DFT results

formula; symmetry; case; functional; remark; result
scandium iridium germanide (Sc₄Ir₇Ge₆); Im3̄m; geometry optimized at the r²SCAN level; LAK + Boltzmann transport with a constant mean free path; the same calculation in r2SCAN missed its lab check; "295 K Hall concentration (unsigned, from the mean Hall coefficient) 14.1 ×10²² cm⁻³; ratio of Hall mobility to mean free path (in nm) at 295 K 0.177 cm2/V·s"
gas-phase reaction Sc(acac)3 → Sc(acac)2(CH3) + CH3C(O)CHCO; -; acac: acetylacetonate; PBE0-D3(BJ)//ωB97M-V; "the same calculation in ωB97M-V missed its lab check on main-group barriers; the saddle lies below the separated products; a bond opens before this saddle, over an unknown barrier"; transition-state enthalpy relative to reactants at 298 K, one step 310.8 kJ/mol
Si (elemental silicon); -; point defect Mn_Si, charge -1, spin 2, about Cs symmetry, nucleus: Si with 4 Si at 2.32 to 2.36 Å, 3.92 Å from the atom with the most spin, mean of 2 alike; PBEsol on HSE06 geometries; "may be spin-contaminated; the isotropic part lacks core polarization"; "isotropic HFCC of ²⁹Si -5.76 MHz; A_dip(²⁹Si) (A∥ = A_iso + 2A_dip) -0.56 MHz"
the reaction CH3C(CH)OH* → CH3C(CH)O* + H* on Si-terminated NiSi2(111); -; -; optB88-vdW//rev-vdW-DF2; not checked against measurements; energy of reaction with all species adsorbed separately -0.76 eV